Computed values

Within rev-vdW-DF2 on r2SCAN+rVV10 geometries, the reaction Y-O + H2O → Y-OH + H-O of one molecule with one Y-O bond in a-Y2O3 (at one 2.18 Å bond picked as typical, with the attacked Y bonded to 6 O, and the leaving O to 5 Y at angles of 85°, 103°, 118° and 150° to the bond) (remark: the same calculation in r2SCAN+rVV10 missed its lab check on reaction energies; a learned potential made the glass; other bonds change too; the search is unsure in glasses with a metal; the molecule falls apart with no barrier; the attacked bond doesn't fully break) is found to have a ΔEr with respect to the isolated gas molecule and the empty glass host (exothermic if < 0) of -1.19 eV.
Within r2SCAN ΔSCF, Si on the Hf site in hafnon (HfSiO4) (charge -2, atom: Si with 4 O at 1.89 to 2.44 Å, part of the defect) (remark: such values missed their lab check; the frozen core may make Si's shifts 10 to 20% too large) is found to have a Si 2p core-level binding energy shift from the defect-free crystal of -1.71 eV, a Si 2p BE shift due to initial-state effects, relative to the perfect lattice of -1.80 eV and a final-state relaxation contribution to the Si 2p BE shift from the perfect-lattice value of 0.09 eV.
A Ga atom (in CH3Ga; bonded to C, and to 2 O of the surface) of the adsorbed product of the step O-H* + O-GaMe2* → (O)2GaMe* + CH4 (earlier: GaMe3 binds at O-H and loses Me as CH4) on amorphous SiO2 surface with OH at an areal density of 4.1 nm⁻² (surface coverage 0.69 nm⁻²) was studied in r2SCAN ΔSCF on r2SCAN+rVV10 geometries (remark: not checked against measurements; one small patch, and a learned potential made the glass; the surface is metastable, as it has a lower form; the product may have lower forms), where its ΔBE(Ga 2p3/2) relative to Ga bonded to 3 C in GaMe3(g) equals 1.10 eV, its initial-state part of the Ga 2p3/2 shift (relative to Ga bonded to 3 C in gaseous GaMe3) equals 1.40 eV and its final-state (screening) part of the Ga 2p3/2 shift (relative to Ga bonded to 3 C in gaseous GaMe3) equals -0.30 eV.
Within r2SCAN+rVV10, the initially bare (10-10) surface of wurtzite ZnO after O→S exchange of 3.0 per nm² (1.34 nm² slab cell) is found to have a vacuum level shift relative to the unmodified surface, referenced to the electrostatic potential deep in the slab of 0.41 eV.